Computed values

In3GaPSb3 [#6], +4.5% shear strain between [001] and [010]
functional: SevenNet-l3i5 (machine-learned potential)
lowest optical phonon frequency at Γ (imaginary shown as negative): 30.25 cm^-1